First-principles data

When a neutral Arᵢ center in I₁₀RuY₆ (P1̄, No. 2) (34-atom cell, chemical potentials of the pure elements) is calculated with rMS-RPBEl (remark: doubtful: it includes the strain energy of another functional's geometry), the E_form is 1.49 eV.

We ran r²SCAN on an In_Ge center in CGeSi₁₂ (R3m, No. 160) (1 out of 4) and found that its lattice parameter a is 3.768 Å, its unit-cell edge length c is 65.25 Å, its average nearest-neighbor distance at the 4-coordinate dopant site is 2.503 Å and its lattice volume change on a per-atom basis is 0.810 %.

We ran revTPSS on PtS₅SeSn₂ (Cm, No. 8) and found that its orientationally averaged effective hole mass (harmonic average) is 1.204 m_e.

We ran PBEsol on the (110) surface of Ti3CrRu4 (P4/mmm) (6.4 Å film) (remark: doubtful) and found that its spin polarisation in the vicinity of the Fermi level is 26.05 %.